At the r2SCAN+rVV10 level, yttrium-doped ZrO₂ in the polar Pca2_1 phase, Y on 6.25% of cation sites with compensating V_O on 1.56% of O sites ((001) film, equibiaxial strain -3%, one SQS realization (Zr₃₀Y₂O₆₃), lowest unconstrained path found for polarization switching in 32 f.u.) (remark: not checked against measurements; the path passes a structure below both polar states) shows a switching barrier of 23.3 meV per formula unit.
At the transition-state theory on rev-vdW-DF2//r2SCAN+rVV10 level, dicarbonyl(cyclopentadienyl)(ethyl)ruthenium adsorbed on a full inhibitor layer of acetylacetone (enol) (bound by Hacac → C5H7O2* + ½ H2; 2.5 per nm²), less one molecule per cell, on clean Ru(0001) surface (at a gas pressure of 10 Pa, in a 1.57 nm² simulation cell) (remark: not checked against measurements; it binds more strongly between the inhibitors; rates may be too high at low temperature; with estimated vibrations) shows a log10 of the equilibrium fractional coverage by the intact molecule, ignoring reactions (250 °C) of -7.7.
At the r²SCAN level, the Ni adatom on Al-terminated D513 Ni2Al3(0001) (bulk-terminated, minimum-surface-energy termination) (remark: not checked against measurements; this ideal face wouldn't be stable in equilibrium) shows a Vineyard attempt frequency of 16 THz and a magnitude of the saddle's imaginary frequency of 2.8 THz.
At the ωB97X-D3(BJ) level, gaseous Ru(C6H6)2 (name: bis(benzene)ruthenium) shows a Hirshfeld charge on the Ru atom of 0.32 e, a least positive Hirshfeld charge on one benzene ligand of -0.32 e and a most positive Hirshfeld charge on one benzene ligand of -0.01 e.
At the ωB97M-V/SMD//B3LYP-D4 level, the aqueous cleavage of the Si-O bond of Si(OSiH3)2F-OSiH3 (a cluster model of SiO2) by H2SO4 (3 further explicit waters, etchant at 1 mol/L, its parts already together, associative path) (remark: this method missed its lab check) shows an electronic energy of the reactant complex relative to the separated reactants of -42.3 kJ/mol, an electronic energy of the first transition state relative to the separated reactants (Si-O forms) of -6.4 kJ/mol, an electronic energy of the first intermediate relative to the separated reactants (adduct) of -17.4 kJ/mol, an electronic energy of the second transition state relative to the separated reactants (H transfer) of 8.4 kJ/mol, an electronic energy of the second intermediate relative to the separated reactants (adduct) of -0.9 kJ/mol and an electronic energy of the third transition state relative to the separated reactants (Si-O breaks) of -3.0 kJ/mol.
At the PW6B95-D3(BJ)//ωB97X-D3(BJ) level, an intermediate of the gas-phase reaction HN(CH3)2 + Si(OH)(OSiH3)3 → H2O + Si(OSiH3)3(N(CH3)2) (singlet, whose only reacting bonds are the old H-N and the new Si-N; second reactant: a molecular model of a lone silanol; surface modeled: silica) (remark: not checked against measurements) shows an enthalpy at 298 K relative to the separated reactants of 83.6 kJ/mol.
According to HSE06 on r2SCAN+rVV10 geometries, polar orthorhombic (Pca21) HfO₂ with Al on 6.25% of the cation sites and Nb on 6.25% of the cation sites (cell relaxed to zero stress, single Hf₂₈Al₂Nb₂O₆₄ SQS, lowest-energy polarization inversion path found with no imposed uniformity, 32 f.u.) has a calculated band gap (at the transition state) of 4.8 eV.
According to LC-ωPBE-D3(BJ)/SMD//B3LYP-D4, the aqueous cleavage of the Si-O bond of Si(OH)3-OB(OH)3⁻ (a cluster model of borosilicate glass) by HF with H3O⁺ (associative route in 1 M pre-associated etchant with 3 extra explicit solvent waters) (remark: this method missed its lab check) has a Gibbs energy barrier at 25 °C (largest rise from the reactants or any minimum reached first) of 51.0 kJ/mol and a log10 of the Eyring rate per bond in s⁻¹ (25 °C, 1 mol/L of preassociated etchant) of 3.9.